Simulation summary

* B3AlP2As2 [Cm, no. 8], (010) facet, thickness t = 5.1 Å: LDA electron work function 5.34 eV
* NbPSe [Immm], (100) surface, 8.6 Å film: PBE electron work function 4.97 eV
* Ag [Fm-3m], (001) surface, 6.2 Å film: PBEsol electron work function 4.49 eV; vs experiment: work function 4.64 eV (fcc, single crystal, (001) face)
* HfNi4As2 [P4_2/mnm, no. 136], (001) facet, thickness t = 3.8 Å: revPBE electron work function 4.34 eV
* TiVCo2Si2 [Pmn2_1, no. 31], (100) facet, thickness t = 7.2 Å: LDA electron work function 4.74 eV
* tungsten telluride, neutral tungsten vacancy (V_W) in a sheet, 36-site supercell: PBE electron work function 4.58 eV
* Ag2CuSn [P21/m], (010) surface, 4.5 Å film: PBEsol electron work function 4.49 eV
* hexagonal vanadium disilicide, (0001) facet, thickness t = 8.5 Å: PBEsol electron work function 4.20 eV; vs experiment: VSi2 (P6222): work function 3.2 eV (298 K)
* WCr2P3 [P-6m2, no. 187], (11-20) facet, thickness t = 9.3 Å: r2SCAN (remark: doubtful) electron work function 4.66 eV
* BiSbS3, neutral antimony vacancy (V_Sb) in a sheet, 20-site supercell: r2SCAN (remark: doubtful) electron work function 6.12 eV
* Ag2CuAl2 [Immm, no. 71], (001) facet, thickness t = 20.4 Å: AM05 electron work function 3.93 eV
* ZrSnSe4 [P2/m, no. 10], 2D sheet, 3 layers thick: PBE+D3(BJ) electron work function 5.83 eV
* niobium disilicide, thin film exposing the (0001) face, thickness t ≈ 9 Å: PBE electron work function 4.08 eV
* Fe3Si [Fm-3m], (110) surface, 4.0 Å film: PBEsol electron work function 4.75 eV
* Janus PtSSe, 2D sheet, 4 layers thick: PBEsol (remark: doubtful) electron work function 5.56 eV
* isoferroplatinum (Pt3Fe), (111) facet, thickness t = 4.5 Å: PBEsol (remark: not the ground state) electron work function 5.52 eV
* C49 HfSi2 [Cmcm], (110) surface, 10.7 Å film: PBE electron work function 3.21 eV; vs experiment: HfSi2 (Cmcm): work function 4.51 eV (298 K)
* CoCuAl2 [Pmn21], (100) surface, 8.2 Å film: PBE electron work function 4.57 eV
* WRuO4, thin film exposing the (010) face, ~14 Å thick ({110} of the parent tetragonal lattice), outermost O replaced by S: PBE (remark: doubtful) electron work function 4.96 eV
* AuZnGa, thin film exposing the (10-10) face, thickness: approx. 12 Å, indexing: ordered cell, substitution: Cu for outermost Au: vdW-DF2 electron work function 4.36 eV
* tungsten dioxide, phosphorus-on-oxygen substitution (P_O) in a sheet, doped with 7.14% phosphorus: r2SCAN (remark: doubtful) electron work function 7.07 eV
* Nb3B2 [P4/mbm, no. 127], (100) facet, thickness t = 6.2 Å: PBE electron work function 3.87 eV; vs experiment: Nb3B2 (P4/mbm): work function 3.37 eV (298 K)
* Cu3Au-type Pt3Cd, (111) facet, thickness t = 4.6 Å: r2SCAN electron work function 5.03 eV
* CdI2-type ferrous bromide, 2D sheet, 5 layers thick: r2SCAN+rVV10 electron work function 5.23 eV
* ZnSnAsSb [R3m, no. 160], (11-20) facet, thickness t = 6.4 Å: PBEsol electron work function 4.89 eV
* NiFe [R-3m], (10-10) surface, 5.7 Å film: PBE electron work function 4.58 eV
* AgPdAl2 [Fm-3m, no. 225], (110) facet, thickness t = 8.9 Å: r2SCAN electron work function 4.56 eV
* hcp cadmium metal [P6_3/mmc, no. 194], (0001) facet, thickness t = 5.6 Å: PBEsol+SOC (remark: doubtful: the k-mesh, or the interpolation on it, may be too coarse) electron work function 4.19 eV; vs experiment: Cd (hexagonal close-packed, P63/mmc): work function 4.07 eV (photoelectric)
* Cu [Fm-3m], (110) surface, 5.1 Å film: PBEsol electron work function 4.57 eV; vs experiment: work function 4.7 eV (fcc, (110) face)
* molybdenum phosphide, thin film exposing the (10-10) face, t ≈ 8 Å, outermost P atoms replaced with C: PBE electron work function 4.20 eV
* D019 Ti3Ga [P63/mmc], (0001) surface, 6.9 Å film: LDA electron work function 4.23 eV
* ScHfCu2 [P4/mmm, no. 123], (110) facet, thickness t = 4.5 Å: PBE electron work function 3.64 eV